Formula & Symmetry & Theory & Result \\
\hline
LiCd$_{2}$GaSe$_{4}$ & I$\bar{4}$2m & PBEsol & formation energy -0.73 eV/atom \\
Ca$_{2}$UAs$_{2}$O$_{10}$ & C2/m & PBEsol & low-frequency dielectric constant 17.2 \\